First-principles data

compound; space group; case; theory; remark; mean in-plane stress, positive in tension [GPa]
BaCu2O2; I41/amd; -4.5% biaxial strain in the (100) plane; PBE; doubtful; -7.543
rhombohedral BaTiO3; R3m; +3% biaxial strain in the (0001) plane; PBE; -; 6.839
Zr2TiPtSi4; Pm; +1% biaxial strain in the (001) plane; r2SCAN; doubtful; 0.363
SnIn6Au2; P-3m1, no. 164; (0001) biaxial strain, ε = -1.2%; PBEsol; -; -1.113
YbSi; Cmcm; +1% biaxial strain in the (100) plane; PBE; -; 1.117
ordered Ba0.5Sr0.5HfO3; P4/mmm, no. 123; (001) biaxial strain, ε = -1%; PBE; -; -3.926
hafnium silicate (HfSiO4); Fmmm, no. 69; +2.4% biaxial strain parallel to (100), zero out-of-plane strain; PBEsol; -; 4.705
CsCl-type iron monoaluminide; -; (110) biaxial strain, ε = -2%; PBEsol; doubtful; -9.426
SnGe4Si; Imm2; +2% biaxial strain in the (001) plane; PBE; -; 1.944
ordered Si0.5Ge2.5N4; Pm, no. 6; +1.5% biaxial strain parallel to (001), zero out-of-plane strain; LDA; -; 7.066
MnCd4S5; R3m, no. 160; -3% biaxial strain parallel to (0001), zero out-of-plane strain; LDA; doubtful; -5.051
GeSi2N4; Cc, no. 9; +2% biaxial strain parallel to (001), zero out-of-plane strain; PBEsol; -; 10.79
disilicon dinitride oxide (Si2N2O); Cmc21, no. 36; +2.4% biaxial strain parallel to (001), zero out-of-plane strain; PBEsol; -; 8.973
AlInO3; Cm, no. 8; -3% biaxial strain parallel to (001), zero out-of-plane strain; PBEsol; -; -7.587
SnPbP2; R3m, no. 160; +4.5% biaxial strain parallel to (0001), zero out-of-plane strain; PBE+D3(BJ); -; 3.376
ZnIr2Si2; P-3m1, no. 164; (0001) biaxial strain, ε = +1%; PBE; doubtful; -0.373
tetragonal strontium hafnate; I4/mcm, no. 140; (001) biaxial strain, ε = -2.4%; PBE; -; -7.702
Sc3AlN4; Pm; -3% biaxial strain in the (010) plane, other dimensions held; PBE; -; -11.11
PdAu4; C2/m; -3% biaxial strain in the (010) plane; PBEsol; -; -3.900
ordered Ge1.5Si1.5N4; R3, no. 146; (0001) biaxial strain, ε = -2.4%; PBE; -; -12.78
PbCdMg2; Pmm2, no. 25; (100) biaxial strain, ε = -2%; PBE; -; -1.528
Ga3Cd5; Pmmm, no. 47; (010) biaxial strain, ε = +2%; PBEsol; -; 1.625
Ba2Pd4PAs3; P4mm; -1% biaxial strain in the (110) plane; PBE; -; -0.757
MoWO6; P4mm; +1.2% biaxial strain in the (110) plane; WC; -; 4.643
KZnP; P63/mmc; -1% biaxial strain in the (0001) plane; PBE; -; -1.505
Cd6S5Se; Cm, no. 8; +3% biaxial strain parallel to (001), zero out-of-plane strain; PBEsol; -; 3.433
Cr4NiMgO8; F-43m, no. 216; +3.6% biaxial strain parallel to (111), zero out-of-plane strain; PBEsol; -; 13.02
ordered Ge0.5Si0.5O2; C2, no. 5; +4.5% biaxial strain parallel to (001), zero out-of-plane strain; rigid-ion Morse (force field); -; 6.216
ordered In0.8Ga0.2Sb; Cm, no. 8; (001) biaxial strain, ε = -1.2%; PBE; -; -0.819
Au2AgN; P4/mmm, no. 123; (001) biaxial strain, ε = -1%; PBE; -; -2.563
ordered Ga0.75Al0.25As; Cm, no. 8; -4.5% biaxial strain parallel to (010), zero out-of-plane strain; LDA; -; -9.906
FeRuBi2O6; R3, no. 146; +3% biaxial strain parallel to (0001), zero out-of-plane strain; MACE-MPA-0 (machine-learned potential); -; 5.233